r2SCAN meta-GGA run on wurtzite GaN doped with 8.33% Lu on the cation sites, (0001) film, +1% biaxial strain, Ga44Lu4N48 SQS cell, homogeneous polarization switching via the h-BN-like structure (remark: the same calculation in r2SCAN+rVV10 missed its lab check; real films switch at far lower fields) finished: homogeneous-switching coercive field from the path's steepest slope, forward = 37.9 MV/cm, intrinsic coercive field from max. dE/dP along the path, backward switching = 38.0 MV/cm
r2SCAN+rVV10 run on wurtzite Ga0.75Sc0.25N doped with 2.08% In on the cation sites, unstressed, one Ga35Sc12InN48 SQS, uniform polarity inversion across the flat-layer hexagonal state (remark: this method missed its lab check; real films switch at far lower fields) finished: homogeneous-switching coercive field from the path's steepest slope, forward = 25.4 MV/cm, intrinsic coercive field from max. dE/dP along the path, backward switching = 25.0 MV/cm